Calculated properties

According to r2SCAN, the (0001) surface of Zr7Ir3 (P63mc) has a surface energy per unit area of 1.82 J/m².

According to r2SCAN+U, O8SnTi3 (P2) has a magnetic moment per atom of 0.00 Bohr magnetons per atom.

At the r2SCAN+DMFT at 600 K with J = 0 eV and a fixed double counting level, Y2Ru (I4/mcm) (j: 0.0, double counting: fixed, bands: r2scan, kelvin: 600) shows a magnetic-ion contribution to the states at the poorer edge of the DMFT gap (0 if there is no gap or a wide band sets it) of 0.00 %.

At the r2SCAN+rVV10 level, MgIn2S4 (Fd-3m) shows a compression modulus of 75 GPa.

According to rev-vdW-DF2, Li3P11 (Cm) has a ρ_calc of 2.11 g/cc and an E_compound − E_competing phases of -3 meV atom⁻¹.

At the the RPA on the bulk modulus (on r2SCAN's orbitals) level, AlAu (Pnma) shows a B_RPA of 120 GPa.

At the MS2 level, Au8Sr3 (Immm) shows a ρ_calc of 11.97 g/cc and an electronic DOS g(EF) of 0.33 per eV per atom.

At the r2SCAN level, AlMg2Sm3 (110) (P4/mmm) shows a surface energy per unit area of 1.02 J/m².

At the r2SCAN level, CsSbSe2 (P21/c) shows a formation energy from the elements of -0.85 eV/atom.

At the r2SCAN0 level, chalcopyrite As2BeSi shows a magnetic moment per atom of 0.00 Bohr magnetons per atom.

According to G₀W₀@r2SCAN, S4SnSr2 (Ama2) has a calculated difference between the direct and fundamental G0W0 band gaps without excitonic effects of 0.00 eV.

At the r2SCAN+rVV10 level, BiIn2Sb (I-42d) shows a G of 19 GPa and a Young's modulus E of 51 GPa.

At the r2SCAN level, Ba4OP2 (Pbca) (no spin) shows a formation energy from the elements of -1.69 eV/atom.

According to PBEsol+DMFT at 600 K with a fixed double counting, paramagnetic, AlB3Fe10 (Fm-3m) has a charge gap of the paramagnetic DMFT solution of 0.0 eV, a ratio of the DMFT effective mass to the band mass of 2.85, a Sommerfeld coefficient γ per formula unit from DMFT of 292.5 mJ/(mol K²), a largest single-axis instantaneous local moment from dynamical mean-field theory of 2.17 Bohr magnetons and a maximum single-axis long-lived local moment of the paramagnetic phase from DMFT of 1.35 Bohr magnetons.

At the AFQMC on cohesion (against r2SCAN+rVV10) level, Ag2BGaSe4 (I-4) shows an AFQMC correction to the cohesive energy of -0.14 eV/atom.

According to r2SCAN, Al3Th2Ti (R-3m) has a formation energy from the elements of -0.40 eV/atom.